With GGA-PBE, we obtain for monoclinic AsGa3PSb (Cm) an E_form of -0.25 eV per atom.